DFT results

r²SCAN on r²SCAN+rVV10 geometries run on amorphous SiO2, one HCl molecule, at one cell's bottleneck, in a ring of 8 Si and 8 O atoms, centred 2.03 Å from the nearest atom of the undisturbed glass, closest contact H to O 1.91 Å (remark: not checked against measurements; a learned potential made the glass) finished: activation energy of permeability (peak of the lowest-barrier path across the glass, gas-phase reference) = 1.48 eV, percolation barrier for diffusion through the glass, measured from the deepest site = 1.70 eV